HSE06 run on In₄PbPd₆Sn (space group C2/m, no. 12), (100) in-plane biaxial strain of +1% finished: theoretical E_gap = 0.0 eV
DD-r2SCANH run on AsBa₂BiLi₂ (space group Pmma, no. 51) finished: theoretical E_gap = 1.3 eV
HSE06 run on Ga3Al3Sb2PAs3 (space group Cm), +1.5% uniaxial strain along [100] finished: theoretical E_gap = 1.5 eV
HSE06 run on LaPbPd (space group P-6m2, no. 187) finished: theoretical E_gap = 0.0 eV
PBEsol+DMFT run on Co₂GaHf₂Pt₂Zn (space group P-4m2, no. 115), at 3 GPa finished: theoretical E_gap = 0.0 eV
r2SCAN+rVV10 run on Hf₃Se₇SnTe (space group P3m1, no. 156), (0001) in-plane biaxial strain of +2.4% finished: theoretical E_gap = 0.0 eV
GW (G0W0 from PBE) run on CaSeO4 (space group I41/a) finished: theoretical E_gap = 6.2 eV
r2SCAN+D3(BJ)-ATM run on Sc5SeS4 (space group R-3m) finished: theoretical E_gap = 0.0 eV
HSE06 run on LaMnNSi (space group P4/nmm, no. 129), ferromagnetic finished: theoretical E_gap = 0.0 eV
PBEsol run on CoGeNi₂ (space group F-43m, no. 216) finished: theoretical E_gap = 0.0 eV
DD-r2SCANH run on GdAgOSe (space group P4/nmm) finished: theoretical E_gap = 2.2 eV
PBEsol run on HfNiSi₃ (space group P2/m, no. 10), (100) in-plane biaxial strain of -0.8% finished: theoretical E_gap = 0.0 eV
WC run on Cl₈Hg₂PdRb₂ (space group C2/m, no. 12) finished: theoretical E_gap = 1.8 eV
LDA run on Sn2BiNbO6 (space group R3), +4.5% uniaxial strain along [11-20], other dimensions held finished: theoretical E_gap = 1.9 eV
HSE03 run on Co₂GaIr₂Mn₂Si (space group P-4m2, no. 115) finished: theoretical E_gap = 0.0 eV
PBEsol+D3 run on AgAl₂CuS₃Te (space group Pm, no. 6) finished: theoretical E_gap = 0.2 eV
PBEsol run on InLu₅N₆ (space group C2/m, no. 12), at the lattice parameters of LaLu₅N₆ finished: theoretical E_gap = 0.7 eV
HSE06 run on CdF₃Na (space group R3c, no. 161), uniaxial strain ∥ [11-20]: +1% finished: theoretical E_gap = 5.5 eV
MS-B86bl run on B₂Fe₅Pb (space group I4/mcm, no. 140) finished: theoretical E_gap = 0.0 eV
r2SCAN+D3(BJ) run on Rn (space group Im-3m, no. 229), at 1.5 GPa finished: theoretical E_gap = 5.4 eV
PBEsol run on AgNiRu₃ (space group Cm, no. 8) finished: theoretical E_gap = 0.0 eV
r2SCAN run on Lu₂Pd₆Sc₃Y (space group Immm, no. 71), uniaxial strain ∥ [001]: +0.5% finished: theoretical E_gap = 0.0 eV
HSE06 run on As₃Ga₇N₂P₂ (space group R3m, no. 160) finished: theoretical E_gap = 0.0 eV
LDA run on Co₃Ni₄RuSi₄ (space group P-1, no. 2), (100) in-plane biaxial strain of -1% finished: theoretical E_gap = 0.0 eV